rev-vdW-DF2 gives the reaction Mo(N(CH3)2)4(g) + 2 N2H4(g) → Mo(s) + 8 HCN(g) + 12 H2(g) (remark: this method missed its lab check, putting depositions too far uphill) a ΔEel for the reaction of 12.69 eV, a thermodynamic driving force as ΔG of reaction at 200 °C, each gas at 1 bar of -1.47 eV, a thermodynamic driving force as ΔG of reaction at 300 °C, each gas at 1 bar of -3.79 eV and a thermodynamic driving force as ΔG of reaction at 400 °C, each gas at 1 bar of -6.13 eV.